DFT results

PET-OMat-S+D3(BJ) (machine-learned potential) run on MgAl₂Se₂S₂ (C2) finished: formation energy = -1.10 eV/atom
r2SCAN meta-GGA run on FeNi₃Ga₁₂ (Amm2) finished: density of states within about 0.4 eV of the Fermi level = 0.340 states/eV per atom
HSE06 hybrid DFT run on CsPbAs (R3m), (010) surface, 19.6 Å film finished: ionization energy = 2.88 eV
DFT (PBEsol) run on YPt₂Ni₃ (P6/mmm) finished: bulk modulus = 185 GPa
vdW-DF-cx run on Cu₂VS₄, Cl on the S site in a sheet, 1 in 16 (remark: doubtful) finished: work function = 5.83 eV
optB86b-vdW run on SrRu2SiP (I4mm), (100) surface, 8.2 Å film (remark: doubtful: it includes the strain energy of another functional's geometry) finished: surface energy = 1.94 J/m2
r2SCAN meta-GGA run on Mn₃Ge (Fm3̄m) (remark: doubtful: the cells may be in different spin or electronic states, so their differences needn't come from the stated change) finished: lattice constant a = 5.909 Å, density = 7.643 g/cm³, mean distance to the nearest neighbour = 2.559 Å, mean distance from Ge to its 8 nearest neighbours = 2.559 Å
EV93 run on MgZn₅SSe₅ (Pm), P on the Se site (site 5 of 5), 1 in 10 (remark: doubtful: the moment doesn't fit the electron count, so bands are partly filled on this k-mesh) finished: net spin moment of the cell = 0.545 μB, largest spin moment on one atom = 0.104 μB
r2SCAN meta-GGA run on YWB₄ (Pbam), Sr on the Y site, 1 in 8 finished: lattice constant a = 6.044 Å, lattice constant b = 11.71 Å, lattice constant c = 3.624 Å, mean distance from the doped site to its 18 nearest neighbours = 2.867 Å, change in volume per atom = 0.814 %
PET-OMat-S (machine-learned potential) run on ordered W₀.₇₅Mo₀.₂₅GeSi (P4mm), neutral Ge vacancy (next to 1 Mo, 5 Si and 4 W), 48-atom cell, from the pure elements finished: formation energy = 1.47 eV
r2SCAN meta-GGA run on Mg3Pt4Zn (C2/m), Pb substituting for Mg (next to 8 Pt and 4 Zn), 1 in 12 finished: substitution energy = 2.28 eV
r2SCAN+D3(BJ) run on Ca₃Ag₄Al₇ (P1̄), neutral Ag vacancy (6-fold site), 28-atom cell, from the pure elements finished: formation energy = 1.14 eV
DD-r2SCANH run on PbCO₂Cl (C2/m) finished: theoretical widest gap near the Fermi level = 5.547 eV, theoretical gap between filled and empty levels = 5.547 eV
HSE06 hybrid DFT run on Ca₂Mg₅Y (I4/mmm), (100) facet, 5.3 Å film finished: work function = 3.23 eV
r2SCAN meta-GGA run on Ti₄N₃ (I4/mmm), (100) facet, 10.4 Å film finished: density of states within about 0.2 eV of the Fermi level = 0.576 states/eV per atom
r2SCAN+SOC run on Ag₃Zn₄Al₄ (P1̄) (remark: doubtful: it includes the strain energy of another functional's geometry) finished: formation energy = 0.02 eV/atom